With r²SCAN+rVV10 on r²SCAN geometries, we obtain for one impact of a neutral 5 eV Cl atom on p(2×2)-reconstructed Si(100) (initially bare, buckled dimers) after an uptake of 13.5 F atoms nm⁻² (θ = 0°, impact point 0.1 Å from the uppermost Si atom, impact parameters 1.30 Å and 1.50 Å to two F atoms at +0.8 Å and +0.6 Å relative to the top, Ts = 0 K) (remark: not checked against measurements; one trajectory, not a mean) a net reaction energy of the Cl impact, relaxed slab with Cl and all ejecta at rest, against the untouched slab and free projectile of -2.38 eV. With DFT-r2SCAN, we obtain for one impact of a neutral 25 eV He atom on W(100) without adsorbates (incidence along the surface normal, lateral distance 1.45 Å to one W at the top and 1.70 Å to another W at the top, slab temperature 0 K) (remark: not checked against measurements; one trajectory, not a mean; too near zero to tell its sign) an energy of the relaxed post-impact slab and all outgoing species at rest, relative to the initial slab plus the isolated projectile of -0.11 eV. With RPBE on r²SCAN geometries, we obtain for one impact of a neutral 50 eV Ar atom on (100) face of TiN with no adsorbed species (normal incidence, impact parameter 1.08 Å to a topmost N and 1.12 Å to Ti at 0.2 Å below the top, T = 0 K) (remark: not checked against measurements; one trajectory, not a mean) an energy of the relaxed post-impact slab and all outgoing species at rest, relative to the initial slab plus the isolated projectile of 4.36 eV. With PBEsol on r²SCAN geometries, we obtain for one impact of a neutral 75 eV Ar atom on fluorinated (1̄11) facet of m-HfO₂ carrying 18.3 F per nm² (normal incidence, impact parameter 1.14 Å to F (1.0 Å above the top) and 1.30 Å to Hf (0.5 Å below the top), slab at 0 K) (remark: not checked against measurements; a longer run might end differently; one trajectory, not a mean) a net reaction energy of the Ar impact, relaxed slab with Ar and all ejecta at rest, against the untouched slab and free projectile of 2.58 eV. Calculations on one impact of a neutral 35 eV Ar atom on bare a-Al₂O₃ (incident along the surface normal, impact point 0.1 Å from the centre of the widest gap among the topmost atoms, path 0.60 Å from O at 1.6 Å below the top and 1.78 Å from Al at 1.7 Å below the top, substrate at 0 K) with RPBE on r²SCAN geometries (remark: not checked against measurements; one trajectory, not a mean; a learned potential made the glass) yield an energy of the relaxed post-impact slab and all outgoing species at rest, relative to the initial slab plus the isolated projectile of 2.60 eV. With RPBE on r²SCAN geometries, we obtain for one impact of a neutral 25 eV Xe atom on Mo(110)(2×1)-O at half-monolayer coverage, threefold-hollow sites (θ = 0°, impact point 0.1 Å from the uppermost Mo atom, impact parameters 1.77 Å and 1.78 Å to two O atoms at +1.1 Å and +1.1 Å relative to the top, Ts = 0 K) (remark: not checked against measurements; one trajectory, not a mean) an energy of the relaxed post-impact slab and all outgoing species at rest, relative to the initial slab plus the isolated projectile of 0.36 eV. Calculations on one impact of a neutral 25 eV Ar atom on bare Ge(100), with buckled dimers (p(2×2)) (incident along the normal, on a line that passes 0.78 Å from Ge 3.0 Å below the top and 1.28 Å from Ge 4.4 Å below the top, slab at 0 K) with r²SCAN+rVV10 on r²SCAN geometries (remark: not checked against measurements; not converged with the k-mesh; one trajectory, not a mean) yield an energy of the relaxed post-impact slab and all outgoing species at rest, relative to the initial slab plus the isolated projectile of 2.23 eV. With PBEsol on r²SCAN geometries, we obtain for one impact of a neutral 5 eV O atom on rearranged form of bare β-Si3N4(0001) (incident along the normal, on a line that passes 1.78 Å from N 0.8 Å below the top and 0.46 Å from Si 1.9 Å below the top, slab at 0 K) (remark: not checked against measurements; one trajectory, not a mean) a net reaction energy of the O impact, relaxed slab with O and all ejecta at rest, against the untouched slab and free projectile of -3.81 eV. With RPBE on r²SCAN geometries, we obtain for one impact of a neutral 50 eV Ar atom on GaN(0001) with 75% of a monolayer of Cl, counted per top Ga atom (incident along the normal, on a line that passes 1.65 Å from Cl 1.8 Å above the top and 1.91 Å from Cl 1.8 Å above the top, slab at 0 K) (remark: not checked against measurements; a longer run might end differently; one trajectory, not a mean) an energy of the relaxed post-impact slab and all outgoing species at rest, relative to the initial slab plus the isolated projectile of 7.33 eV.